{"formula": "trigonal HfSeS", "sg": "P-3m1, #164", "case": "Bi-on-Hf substitution (Bi(Hf)) (next to 6 Se), on 1 of 12 sublattice sites", "xc": "WC", "computed gap between filled and empty levels [eV]": 0.000}
{"formula": "monoclinic TaAs2 (tantalum diarsenide)", "sg": "C2/m, #12", "case": "neutral As-site vacancy (V(As)) (6-fold site), -0.8% biaxial strain in the (010) plane, 36-atom supercell", "xc": "PBEsol", "computed gap between filled and empty levels [eV]": 0.000}
{"formula": "trigonal Sn2GeSeTe2", "sg": "P3m1, #156", "case": "Sb-on-Te substitution (Sb(Te)) (next to 3 Ge and 3 Sn), on 1 of 8 sublattice sites", "xc": "PBE", "computed gap between filled and empty levels [eV]": 0.000}
{"formula": "tetragonal K2NiO2 (potassium nickel oxide)", "sg": "I4/mmm, #139", "case": "P-on-O substitution (P(O)), (001)-oriented, in-plane biaxial strain of -1%, 1 of 10 sites doped", "xc": "r2SCAN", "computed gap between filled and empty levels [eV]": 0.000}
{"formula": "InGa3TeSe3", "sg": "P3m1", "case": "Br substituting for Se (site 3 of 3), 1 in 12", "xc": "LDA", "computed gap between filled and empty levels [eV]": 0.000}
{"formula": "WMoSeTe3", "sg": "Cm", "case": "neutral Te vacancy (site 6 of 6), 24-atom cell", "xc": "PBE0", "computed gap between filled and empty levels [eV]": 0.000}
{"formula": "trigonal WMoSSe3", "sg": "P3m1, #156", "case": "neutral W-site vacancy (V(W)), -2% biaxial strain in the (0001) plane, 24-atom supercell", "xc": "PBEsol", "remark": "doubtful: the moment doesn't fit the electron count, so bands are partly filled on this k-mesh", "computed gap between filled and empty levels [eV]": 0.000}
{"formula": "trigonal InGa3N4 (indium gallium nitride)", "sg": "P3m1, #156", "case": "Pb-on-Ga substitution (Pb(Ga)) (site 3 of 3), on 1 of 12 sublattice sites", "xc": "PBEsol", "computed gap between filled and empty levels [eV]": 0.000}
{"formula": "cubic SrH2 (strontium hydride)", "sg": "Fm-3m, #225", "case": "Sc-on-Sr substitution (Sc(Sr)), on 1 of 16 sublattice sites", "xc": "LDA", "computed gap between filled and empty levels [eV]": 0.000}
{"formula": "orthorhombic InGa6Sb7 (indium gallium antimonide)", "sg": "Imm2, #44", "case": "Se-on-Sb substitution (Se(Sb)) (site 2 of 4), 14.3% Se substitution", "xc": "PBEsol", "computed gap between filled and empty levels [eV]": 0.000}
{"formula": "tetragonal Cs2PdBr4 (cesium tetrabromopalladate(II))", "sg": "P4/mmm, #123", "case": "Te-on-Br substitution (Te(Br)), on 1 of 16 sublattice sites", "xc": "HSE06@PBE", "computed gap between filled and empty levels [eV]": 1.270, "net spin moment of the cell [μB]": 1, "largest spin moment on one atom [μB]": 0.340}
{"formula": "trigonal GaAlN2 (gallium aluminum nitride)", "sg": "P3m1, #156", "case": "Mn-on-Al substitution (Mn(Al)) (site 2 of 2), biaxial ε∥ = +2% on (0001), 12.5% Mn", "xc": "PBE0", "computed gap between filled and empty levels [eV]": 2.147, "net spin moment of the cell [μB]": 4, "largest spin moment on one atom [μB]": 3.291}
{"formula": "open-framework silicon (Si24)", "case": "substitutional C (C(Si)) (site 3 of 3), on 1 of 36 sublattice sites", "xc": "r2SCAN", "computed gap between filled and empty levels [eV]": 0.412}
{"formula": "trigonal Sn3PtSe8 (tin platinum selenide)", "sg": "P-3m1, #164", "case": "neutral Se-site vacancy (V(Se)) (site 4 of 4), cell size N_atoms = 36", "xc": "PBE", "computed gap between filled and empty levels [eV]": 0.135}
{"formula": "trigonal HfZrSSe3", "sg": "P3m1, #156", "case": "neutral Hf self-interstitial (Hf(i)), +0.75% biaxial strain in the (0001) plane, 24-atom supercell", "xc": "PBE", "computed gap between filled and empty levels [eV]": 0.000}
{"formula": "2H-chromium diselenide", "case": "I-on-Se substitution (I(Se)), biaxial ε∥ = +1% on (0001), 25% I", "xc": "LDA", "computed gap between filled and empty levels [eV]": 0.000}
{"formula": "B20 ruthenium monosilicide", "case": "neutral Si-on-Ru antisite (Si(Ru)), cell size N_atoms = 32", "xc": "vdW-DF-C09", "computed gap between filled and empty levels [eV]": 0.000}
{"formula": "rhombohedral In2S3 (indium sulphide)", "sg": "R-3c, #167", "case": "P-on-S substitution (P(S)), on 1 of 18 sublattice sites", "xc": "PBE", "computed gap between filled and empty levels [eV]": 0.000}
{"formula": "trigonal Ti2ZrS6 (titanium zirconium sulfide)", "sg": "P-3m1, #164", "xc": "vdW-DF", "computed gap between filled and empty levels [eV]": 0.000}
{"formula": "rhombohedral Cd2Hg2SeTe3", "sg": "R3m, #160", "case": "Al-on-Hg substitution (Al(Hg)) (next to 4 Te), on 1 of 8 sublattice sites", "xc": "r2SCAN+D4", "computed gap between filled and empty levels [eV]": 0.000}
{"formula": "CdZn3S3Te", "sg": "P3m1", "case": "As substituting for Te, 1 in 4", "xc": "PBEsol", "remark": "doubtful: the moment doesn't fit the electron count, so bands are partly filled on this k-mesh", "computed gap between filled and empty levels [eV]": 0.000, "computed widest gap near the Fermi level [eV]": 0.291}
{"formula": "trigonal InGa2N3 (indium gallium nitride)", "sg": "P3m1, #156", "case": "Fe-on-Ga substitution (Fe(Ga)) (site 2 of 2), on 1 of 8 sublattice sites", "xc": "PBE", "computed gap between filled and empty levels [eV]": 0.193, "computed widest gap near the Fermi level [eV]": 0.239}
{"formula": "trigonal CdHgSe2 (cadmium mercury selenide)", "sg": "P3m1, #156", "case": "Al-on-Cd substitution (Al(Cd)), on 1 of 9 sublattice sites", "xc": "PBEsol", "computed gap between filled and empty levels [eV]": 0.000}
{"formula": "monoclinic Mo4S3Se4Te", "sg": "Pm, #6", "case": "neutral Se-site vacancy (V(Se)) (site 1 of 4), cell size N_atoms = 24", "xc": "LDA", "computed gap between filled and empty levels [eV]": 0.000}